Simulation summary

PtCoGeSi in P4mm
functional: DFT-LDA
theoretical band gap: 0.0 eV

ordered InP₀.₅As₀.₅ in Pmn2₁
functional: DFT (PBE)
theoretical band gap: 0.2 eV